Ta-Rh compound Ta$_4$Rh (I4/m), -1.5% biaxial strain in the (001) plane
functional: PBEsol
volume: 17 Å³ per atom

SrAg$_2$SeTe (P3m1), +1.5% biaxial strain in the (10-10) plane
functional: PET-OMAD-S (machine-learned potential)
volume: 26 Å³ per atom

manganese molybdenum phosphide MnMoP$_2$ (P6$_3$/mmc)
functional: PET-OMat-S (machine-learned potential)
volume: 14 Å³ per atom

Pd3Ni3GeSi5 (P4mm)
functional: r2SCAN
volume: 13 Å³ per atom